r2SCAN meta-GGA predicts that V$_5$Mo$_5$Si$_6$ (No. 38) has a ΔH$_f$ of -0.53 eV per atom. HSE06 hybrid DFT gives NaAc$_2$InTe$_4$ (No. 10) a calculated smallest direct gap of 1.53 eV, a calculated E$_g$ (with SOC) of 1.05 eV and a calculated smallest direct gap including spin–orbit coupling (SOC) of 1.49 eV. r2SCAN meta-GGA predicts that Hf$_4$C$_2$TeSe (No. 187) has a reflectance (λ = 450 nm) of 37 %, a reflectance (λ = 550 nm) of 45 %, a reflectance (λ = 633 nm) of 52 % and a reflectance (λ = 650 nm) of 53 %. r2SCAN meta-GGA predicts that Mn3VS8 (P63mc) has a Mn-site V$_{zz}$ of -0.62 ×10²¹ V/m², a quadrupole asymmetry parameter for manganese of 0.60, a Mn quadrupolar coupling constant C$_Q$ (absolute value) of 4.91 MHz, a highest nuclear quadrupole resonance frequency of manganese of 1.39 MHz, a V-site V$_{zz}$ of 1.88 ×10²¹ V/m² and a quadrupole asymmetry parameter for vanadium of 0.00.